Computed values

r2SCAN+rVV10 gives a single Co adatom on Al(111) with 0.25 ML Ge substituted into the top layer (remark: functionals disagree on its spin; the added element's arrangement is assumed) a distance to the closest Al atom at the transition state for the easiest surface hop of 2.32 angstrom, a vertical distance above the clean surface's outermost atom at the saddle of the minimum-barrier hop of 1.54 angstrom and a Hirshfeld spin moment (absolute value) of the diffusing adatom at the top of the lowest hopping barrier of 1.75 μB.
RPBE predicts that a single Fe adatom at an A step (with a square microfacet) of Ni(111) has an E(step foot) − E(terrace) of -0.818 eV.
r2SCAN+rVV10 predicts that originally adsorbate-free Si(100) with buckled dimer rows in p(2×2) order, with 5.1 HBr nm⁻² added by adsorption (1.18 nm² supercell) (remark: a rebuilt layer, which a real surface needn't reach; this method missed its lab check on level shifts) has a vacuum potential energy step change from the unmodified surface, relative to the deep-slab potential of 0.27 eV.
HSE06 on r2SCAN geometries gives an O atom (bonded to 1 In and 2 Ga; 3.33 Å from the defect) at interstitial H (charge +1; as a hydroxyl; nearest metals Zn at 2.5 Å, Ga at 2.6 Å, In at 2.6 Å, Ga at 2.8 Å and Ga at 2.8 Å) in amorphous In-Ga-Zn-O (In:Ga:Zn = 1:4:1) (remark: such values missed their lab check; a learned potential made the glass; includes a lasting rearrangement of the glass) a ¹⁷O NMR quadrupolar coupling parameter C_Q of 5.03 MHz.
one-shot HSE06 on r2SCAN+rVV10 orbitals and geometries predicts that an unsupported (0001) film of hexagonal (P-3m1) La2O3, 6 cation layers thick (1 Sc on La sites per 53 Å² surface cell, in the first cation layer, 2×2 supercell, bare, hkl referred to 3.9 × 3.9 × 6.1 Å) (remark: not checked against measurements; includes a lasting rearrangement of the host) has a solution energy (taking up bixbyite Sc2O3 and giving off hexagonal La2O3) of 0.744 eV per Sc.
HSE06 predicts that Pt on Cd's site in wurtzite CdSe [P63mc] has a zero-phonon line for electron capture in charge state +1 of 1.04 eV, a Franck–Condon relaxation energy on electron trapping by the +1 charge state of 0.30 eV, an average vibrational quantum for electron capture by a centre of charge +1 of 17 meV, a lower limit on the Huang–Rhys factor for electron capture by a center of charge +1 of 17.4, a classical electron capture barrier for charge state +1 of 0.47 eV and an emission peak energy for radiative electron capture in charge state +1 of 0.74 eV.
r2SCAN ΔSCF on r2SCAN+rVV10 geometries gives a C atom (in C5H7O2; bonded to O and 2 C; one of 2 alike) of reacted acetylacetone (enol) (split into C5H7O2 (on Al) and H (on O)) on bare a-Al2O3 surface (0.90 nm⁻² coverage) (remark: one small patch, and a learned potential made the glass; other products may be lower; less sure, as electrons probably drifted into a level that the hole pulls down) a C 1s core-level binding energy (CLBE, from the surface's pre-adsorption vacuum level, aligned to one measured peak) of 293.33 eV.
r2SCAN+rVV10 predicts that monolayer MgBr2 on monolayer GaSe in antiparallel AbbA BaC stacking (sites labeled bottom to top, uppercase for anions and lowercase for cations, strained to the same lattice parameter) (remark: not checked against measurements) has a vdW gap d_vdW (atomic plane to atomic plane) of 3.342 angstrom, an electrostatic potential step Δφ across the slab (vacuum above minus below) of 96.0 mV, an ω_shear (rigid layers) of 13.3 cm^-1, a rigid-layer LBM frequency of 27.9 cm^-1 and an interlayer charge transfer (electrons moved from the lower to the upper layer) of -2.32 ×10¹² cm⁻².
HSE06 predicts that Ba on Hf's site next to N on O's site in monoclinic HfO2 [P21/c] (charge +2, spin 1/2, on the O site with 3 Hf at a mean 2.08 Å, about C1 symmetry, nucleus: Ba with 9 O at 2.32 to 3.16 Å and 1 N at 2.85 Å, part of the defect, 2.85 Å from the atom with the most spin) (remark: the isotropic part lacks core polarization) has a principal ¹³⁷Ba hyperfine value (smallest in size) of 12.5 MHz, a principal ¹³⁷Ba hyperfine value (middle in size) of 13.8 MHz and a principal ¹³⁷Ba hyperfine value (largest in size) of 20.1 MHz.
RPBE//rev-vdW-DF2 gives CH3CH2CH2CH2 adsorbate on Al/Cu-terminated η2-CuAl(001) slab (axes b < c < a) (remark: the same calculation in rev-vdW-DF2 missed its lab check) a formation energy w.r.t. CH4(g) + H2(g) of 2.79 eV.
TASK on r2SCAN+rVV10 geometries gives γ-InSe (R3m) with Zn on 6.25% of the In sites (1.1×10²¹ cm⁻³) (bulk layered crystal, periodic array of neutral dopants, site beside 3 Se and 1 In (in its layer's lower half, along z), at the undoped r2SCAN+rVV10 lattice, site symmetry 3m, no spin-orbit coupling) (remark: not checked against measurements; another form is close in energy, and other methods may prefer it) a spectral weight of the unfolded band at the Fermi surface of 63 %, a fraction of the band's weight on zinc at the Fermi surface of 6.1 % and a projection of the pristine host band onto the atom the dopant replaces, at the Fermi surface of 1.8 %.
PBEsol on r2SCAN+rVV10 geometries gives a metal-ferroelectric-metal stack of (111)-oriented Pca2_1 Hf0.5Zr0.5O2 and Pt(111) electrodes at zero bias (6 cation planes thick, ordered alloy, fcc Pt strained to fit the film, abrupt single-domain model, polarization counted from cubic fluorite, with 1/2 N added for each outermost cation at its top interface, polarized toward the top interface) (remark: not checked against measurements; an electrode reconstructed) an out-of-plane electric field E_film (negative if opposed to the polarization P) of -1.8 MV/cm.